Task: estimate the r²SCAN result for the (11-1) surface of Ac2Be2O5 (space group C2/c) (another cut).
Answer: γ<sub>surf</sub> 1.4 J/m2

Q: What does Boltzmann equation in PET-MAD, on a structure that the potential relaxed and DFT didn't give for tetragonal Rh<sub>2</sub>WO<sub>6</sub> (space group P4<sub>2</sub>/mnm, no. 136) (temperature: 300)?
A: The MLIP-BTE ⟨κ<sub>lat</sub>⟩ at 300 K is 21.63 W/(m K), the maximum directional lattice thermal conductivity κ<sub>lat</sub> at T = 300 K (BTE with MLIP force constants) is 23.43 W/(m K), the lattice thermal conductivity along the least conductive direction at 300 K (BTE, machine-learned potential) is 18.03 W/(m K), the anisotropy factor κ<sub>lat</sub>(max)/κ<sub>lat</sub>(min) at T = 300 K from the BTE with MLIP force constants is 1.30, the orientation-averaged phonon thermal conductivity at 300 K excluding phonon-isotope scattering (BTE with MLIP force constants) is 21.77 W/(m K) and the average phonon linewidth-to-frequency ratio at 300 K from the Boltzmann transport equation with a machine-learned interatomic potential is 0.90 %.

Q: What does r²SCAN+rVV10 give for the (011) surface of SbSeS5 (space group P1)?
A: The γ<sub>surf</sub> is 0.1 J/m2.

Task: estimate the DD-r²SCANH with spin-orbit coupling result for monoclinic Rb<sub>2</sub>NaSbSeS<sub>3</sub> (space group Cm, no. 8).
Answer: DD-r2SCANH minimum direct gap minus fundamental gap 0.00 eV

Task: estimate the strained cells' levels (r²SCAN, without spin-orbit coupling) result for orthorhombic Cs<sub>2</sub>BiVO<sub>6</sub> (space group Pnma, no. 62) (temperature: 900, bands: hse06, carriers: electrons, doping: 19).
Answer: conduction-band deformation potential 2.8 eV

Q: What does r²SCAN give for TaTcSi (space group Pnma)?
A: The bulk modulus K is 238 GPa.

Q: What does r²SCAN+DMFT at 600 K with a fixed double counting, paramagnetic, with an assumed rate for phonons give for tetragonal ordered VFe<sub>2</sub>Ge<sub>0.5</sub>Si<sub>0.5</sub> (space group P4/mmm, no. 123) (remark: with mostly assumed scattering)?
A: The dc resistivity ρ at T = 600 K (DMFT) is 151 uOhm cm.

Q: What does r²SCAN+rVV10 give for orthorhombic silver tetrathiophosphate(010) (space group Pmn2<sub>1</sub>, no. 31)?
A: The VBM depth below vacuum is 5.6 eV.

Task: estimate the r²SCAN+U+rVV10 result for trigonal Co<sub>3</sub>Si<sub>2</sub>O<sub>5</sub>Cl<sub>4</sub> (space group P31m, no. 157).
Answer: ρ 3.65 g/cm3 and formation energy with respect to competing phases 89 meV/atom

Q: What does r²SCAN give for orthorhombic Ba<sub>2</sub>Re<sub>2</sub>O<sub>9</sub> (space group Pnma, no. 62)?
A: The formation energy is -2.4 eV per atom.

Q: What does r²SCAN give for tetragonal MnSiB(211) (space group I4mm, no. 107) (no spin) (remark: may be polar)?
A: The γ<sub>surf</sub> is 2.4 J/m2.

Q: What does r²SCAN+rVV10 give for trigonal Bi<sub>2</sub>PTe<sub>3</sub>IBr<sub>2</sub>(10-13) (space group P31m, no. 157) (remark: may be polar)?
A: The γ<sub>surf</sub> is 0.4 J/m2.